DFT results

gaseous FeC10H28N2Si2, the monomer of Fe2(hmds)2(NHtBu)2, derived from the crystal (space group P21/c, 2 formula units per primitive cell), ordered approximation to a disordered crystal by rev-vdW-DF2 (remark: the crystal's bond lengths may be wrong, to judge by measurements) → electric dipole moment 1.10 D
gaseous Ti(CH3)3Br by ωB97X-D3(BJ) → electric dipole moment 2.21 D
gaseous MoH(SiHF2)(EtCp)2 by ωB97X-D3(BJ) → electric dipole moment 5.01 D
gaseous TiC10H24N2O4, the monomer of Ti2(dmae)4(C2H4O2)2 (C2H4O2 has SMILES [O-]CC[O-]), from the crystal with space group P-1, 1 formula unit per primitive cell by rev-vdW-DF2 → electric dipole moment 2.55 D, lowest harmonic frequency ω_min 40 cm⁻¹
gaseous BCl2NHC(CH3)3 by ωB97X-D3(BJ) → electric dipole moment 3.35 D
gaseous Ga(CH3)2(OH) by ωB97X-D3(BJ) → electric dipole moment 1.94 D
gaseous Co(CH3)(CO)3 by ωB97X-D3(BJ) → electric dipole moment 0.54 D
gaseous CaMg(hmds)4, derived from the crystal (space group P-1, 2 formula units per primitive cell), ordered approximation to a disordered crystal by rev-vdW-DF2 → electric dipole moment 2.69 D, mean distance between bonded magnesium and nitrogen atoms 2.081 Å, mean distance between bonded calcium and nitrogen atoms 2.416 Å, mean bridged Ca-Mg distance 3.199 Å
gaseous triplet CuH(SiH3)(acac), acac: acetylacetonate by ωB97X-D3(BJ) (remark: a species has a lower, rearranged form; a species is a high-lying triplet, not what would really form) → electric dipole moment 3.54 D
gaseous Cu(SiH3)2(acac), acac: acetylacetonate by ωB97X-D3(BJ) → electric dipole moment 1.31 D
gaseous MoH(CH3O)Br4 by ωB97X-D3(BJ) → electric dipole moment 3.75 D
gaseous MgC18H40N2Si2, the monomer of Mg2(C9H20NSi)4 (C9H20NSi has SMILES C[Si](C)(C)[N-]C1CCCCC1), from the crystal structure (P-1, Z = 1, primitive cell) by rev-vdW-DF2 → electric dipole moment 0.46 D, lowest harmonic frequency ω_min 9 cm⁻¹
gaseous HfH2(CH3O)2 by ωB97X-D3(BJ) → electric dipole moment 3.27 D
gaseous MoO(cyclo[NSiH2NHSiH2])(acac)2(OH), acac: acetylacetonate by ωB97X-V → electric dipole moment 6.48 D
gaseous ScBrF2 by ωB97X-D3(BJ) → electric dipole moment 0.61 D
gaseous Ga2(NHtBu)2(NMe2)4, from the solid, SG P21/c, 2 formula units in the primitive cell, packing transferred from the Al analogue (hypothetical) by rev-vdW-DF2 → electric dipole moment 0.00 D, mean distance between bonded gallium and nitrogen atoms 1.947 Å
gaseous NbH2F3 by ωB97X-D3(BJ) → electric dipole moment 0.02 D
gaseous LaEt2(NH2), name: amidodiethyllanthanum by ωB97M-V without VV10//ωB97X-D3(BJ) → electric dipole moment 1.52 D
gaseous Ti(NHSiH2NHSiH2N(CH3)2)(N(CH3)2)3 by ωB97X-D3(BJ) → electric dipole moment 1.39 D
gaseous Hf(NH2)3I by ωB97X-D3(BJ) → electric dipole moment 3.15 D
gaseous Hf(PH2)F3 by ωB97X-D3(BJ) → electric dipole moment 0.46 D
gaseous Y(OEt)3, name: triethoxoyttrium by ωB97M-V without VV10//ωB97X-D3(BJ) → electric dipole moment 0.08 D
gaseous Ni(Me-amd)2, Me-amd: N,N'-dimethylacetamidinate by ωB97X-D3(BJ) → electric dipole moment 0.03 D
gaseous Ta(CH3CH(CH3)O)(N(CH3)2)4 by ωB97X-D3(BJ) → electric dipole moment 0.96 D
free pair of neutral lanthanum and rhenium atoms, lowest electronic state located, positive if the negative end points away from Re by scalar-relativistic r²SCAN → dipole moment μ at an interatomic distance of 1.5 Å -1.55 D, dipole moment μ at an interatomic distance of 1.6 Å -1.82 D, dipole moment μ at an interatomic distance of 1.8 Å -5.57 D, dipole moment μ at an interatomic distance of 2 Å -5.75 D, dipole moment μ at an interatomic distance of 2.2 Å -5.21 D
gaseous Nb(O)HEt2, name: diethylhydridooxoniobium by ωB97M-V without VV10//ωB97X-D3(BJ) → electric dipole moment 2.90 D
gaseous Ti(OH)4 by ωB97X-D3(BJ) → electric dipole moment 0.01 D
gaseous Rh(NH2)2Cl3 by ωB97X-D3(BJ) → electric dipole moment 4.06 D
gaseous Fe(C7H9O)(C5H5) (C7H9O has SMILES CC(O)c1cc[cH-]c1), from the crystal with space group I41cd, 8 formula units per primitive cell by rev-vdW-DF2 → electric dipole moment 2.04 D, mean distance between bonded iron and carbon atoms 2.037 Å
gaseous Pt(C2H5)(acac)2I, acac: acetylacetonate by ωB97X-D3(BJ) → electric dipole moment 5.12 D
gaseous InCp3, name: tris(cyclopentadienyl)indium by ωB97M-V without VV10//ωB97X-D3(BJ) → electric dipole moment 0.06 D
gaseous Mo((CH3)3CN)2Cl by ωB97X-D3(BJ) → electric dipole moment 3.97 D